amorphous Te$_{0.64}$Sb$_{0.21}$Si$_{0.15}$ | r2SCAN+rVV10 (remark: a learned potential made the glass) | gravimetric density: 5.177 g cm⁻³ | modulus of elasticity: 18.8 GPa | mean number of nearest neighbours: 2.63 | average bond length d$_{avg}$: 2.729 Å | per-atom formation energy: 0.00467 eV/atom
amorphous Zn74W20Ga6 oxide | r2SCAN+rVV10 (remark: a learned potential made the glass) | gravimetric density: 5.855 g cm⁻³ | modulus of elasticity: 68.6 GPa | average cation coordination number: 4.44 | average bond length d$_{avg}$: 1.942 Å | per-atom formation energy: -1.81 eV/atom
amorphous silicon oxynitride (SiO$_{1.479}$N$_{0.347}$) | r2SCAN+rVV10 (remark: a learned potential made the glass) | gravimetric density: 2.470 g cm⁻³ | modulus of elasticity: 102 GPa | average cation coordination number: 3.98 | average bond length d$_{avg}$: 1.649 Å | per-atom formation energy: -2.51 eV/atom
amorphous Al$_{0.405}$Y$_{0.3}$Si$_{0.295}$O$_x$ | a learned potential | specific mass: 3.487 g cm⁻³ | atomic density (N): 76.98 atoms/nm³ | average cation coordination number: 4.911
amorphous La$_{0.94}$Ti$_{0.06}$O$_x$ | r2SCAN+rVV10 (remark: a learned potential made the glass) | gravimetric density: 6.099 g cm⁻³ | modulus of elasticity: 75.9 GPa | average cation coordination number: 6.23 | average bond length d$_{avg}$: 2.424 Å | per-atom formation energy: -3.64 eV/atom
iron-tantalum-silicon glass (70 at.% Fe, 10 at.% Ta and 20 at.% Si) | r²SCAN (remark: a learned potential made the glass) | gravimetric density: 8.368 g cm⁻³ | mean number of nearest neighbours: 12.5 | average bond length d$_{avg}$: 2.611 Å | per-atom formation energy: -0.0601 eV/atom
amorphous Hf67Lu33 oxynitride with 34% N | r2SCAN+rVV10 (remark: a learned potential made the glass) | gravimetric density: 9.833 g cm⁻³ | modulus of elasticity: 146 GPa | average cation coordination number: 5.91 | average bond length d$_{avg}$: 2.169 Å | per-atom formation energy: -3.02 eV/atom
Co$_{0.44}$Fe$_{0.3}$Zr$_{0.19}$Ta$_{0.07}$ glass | r²SCAN (remark: a learned potential made the glass) | gravimetric density: 8.742 g cm⁻³ | mean number of nearest neighbours: 12.4 | average bond length d$_{avg}$: 2.697 Å | per-atom formation energy: -0.000492 eV/atom